Simulation summary

Mg2CdS3 (No. 164); r2SCANh; atomic volume 18.5 Å3/atom
Ti6ON2 (No. 162); isotropic Eliashberg theory in r2SCAN; isotropic Migdal–Eliashberg critical temperature 0.9 K
K6PbSe4 (P63mc); r2SCAN meta-GGA; electronic part of the relative permittivity (ε_el) 3.95
Mg3Nb6O11 (P-3m1); r2SCAN meta-GGA; shear modulus 95 GPa; tensile modulus 246 GPa
InGa3Te4 (No. 186); r2SCAN+rVV10; shear modulus 16 GPa; tensile modulus 40 GPa
AgCd2AlS4 (Pmn21), temperature: 600, bands: hse06, carriers: holes, doping: 19; r2SCAN's bands fitted to HSE06's (with spin-orbit coupling); energy gap E_g of the band structure used, at the HSE06+SOC level 2.64 eV
wurtz-stannite Cu2MgSiS4; r2SCAN meta-GGA; κ_L along a at 300 K (BTE, r2SCAN) 5.33 W/m·K; lattice thermal cond. κ_latt ∥ b (T = 300 K, r2SCAN, Boltzmann eq.) 4.15 W/m·K; κ_L,c(300 K) from DFT (r2SCAN) + phonon BTE 4.91 W/m·K; phonon mean free path at 50% cumulative lattice thermal conductivity at 300 K (BTE, r2SCAN) 134.9 nm; κ_L (avg., isotopically pure, 300 K, r2SCAN-BTE) 4.82 W/m·K; four-phonon (4ph) share of scattering among the phonons responsible for heat transport at 300 K from the Peierls–Boltzmann equation in r2SCAN 11.7 %
Zr5Rh2In4 (Pbam); r2SCAN meta-GGA; net spin moment 0.00 μB per atom
MgGe(PO4)2 (No. 12); HSE06 hybrid DFT; calculated smallest direct band-gap energy E_g,dir 5.65 eV
Sc2GeP (No. 141); HSE06 hybrid DFT; calculated band gap E_g 0.00 eV
MgNiMn3O8 (R-3m); Boltzmann equation in r2SCAN+U (remark: without scattering by spins); r2SCAN+U Boltzmann-transport phonon thermal conductivity anisotropy factor (highest/lowest direction) at T = 300 K 2.22; r2SCAN+U BTE phonon thermal conductivity κ_ph in the direction of poorest heat conduction at 300 K 10.28 W/m·K; average lattice thermal conductivity at 300 K (r2SCAN+U) 18.64 W/m·K
Na2Ga2GeS6 (Fdd2); r2SCAN+rVV10; theoretical density 2.93 g/cm³; energy above the convex hull of competing phases -23 meV/atom; cohesive energy 3.77 eV atom⁻¹ [measured: density 2.918 g/cm³ (orthorhombic, from X-ray cell)]